Calculated properties

BaCaF2 [R-3m], -0.8% uniaxial strain along [11-20] by SevenNet-l3i5+D3(BJ) (machine-learned potential) => lowest q = 0 optical phonon frequency ν<sub>opt</sub> (minus sign if imaginary) 89.16 cm⁻¹
Al<sub>4</sub>SbAsBi<sub>2</sub> [I-4, tetragonal], at the lattice parameters of Ga<sub>4</sub>SbAsBi<sub>2</sub> by PBEsol => lowest q = 0 optical phonon frequency ν<sub>opt</sub> (minus sign if imaginary) 47.75 cm⁻¹
Ti2N [R-3m], at 8 GPa by r2SCAN => lowest q = 0 optical phonon frequency ν<sub>opt</sub> (minus sign if imaginary) 234.4 cm⁻¹
BiAsSe<sub>3</sub> [R3m, rhombohedral], at p = 3 GPa by MACE-MPA-0+D3(BJ) (machine-learned potential) => lowest q = 0 optical phonon frequency ν<sub>opt</sub> (minus sign if imaginary) 62.01 cm⁻¹
AgPdGa [P-6m2] by PBEsol => lowest q = 0 optical phonon frequency ν<sub>opt</sub> (minus sign if imaginary) -26.71 cm⁻¹
Al<sub>3</sub>PNSb [P3m1, trigonal] by HSE06 => lowest q = 0 optical phonon frequency ν<sub>opt</sub> (minus sign if imaginary) 32.61 cm⁻¹
Ta<sub>3</sub>AlC<sub>2</sub> [P6<sub>3</sub>/mmc, hexagonal], under uniaxial strain of +0.5% in the [0001] direction by r2SCAN => lowest q = 0 optical phonon frequency ν<sub>opt</sub> (minus sign if imaginary) 49.52 cm⁻¹
Ca<sub>2</sub>Au [Cmce, orthorhombic], under uniaxial strain of +1% in the [100] direction by PET-OMat-S (machine-learned potential) => lowest q = 0 optical phonon frequency ν<sub>opt</sub> (minus sign if imaginary) 15.94 cm⁻¹
Fe<sub>7</sub>Al<sub>2</sub> [P-3m1, trigonal], biaxially strained by +3.6% in the (0001) plane, cell otherwise fixed by r2SCAN => lowest q = 0 optical phonon frequency ν<sub>opt</sub> (minus sign if imaginary) 90.17 cm⁻¹
cubic double perovskite strontium aluminum tantalate by PBEsol => lowest q = 0 optical phonon frequency ν<sub>opt</sub> (minus sign if imaginary) -44.84 cm⁻¹
rh-indium oxide by r2SCAN => lowest q = 0 optical phonon frequency ν<sub>opt</sub> (minus sign if imaginary) 127.6 cm⁻¹, mean electronic dielectric constant ε<sub>∞</sub> 4.472, isotropically averaged refractive index n(λ → ∞) 2.115 [measured: In2O3 (Ia-3): electronic permittivity 3.95, refractive index 2.043 (single crystal, at 800 nm)]
Ni<sub>2</sub>AuSn<sub>2</sub> [P3m1, trigonal], at p = 12 GPa by PBEsol => lowest q = 0 optical phonon frequency ν<sub>opt</sub> (minus sign if imaginary) 87.37 cm⁻¹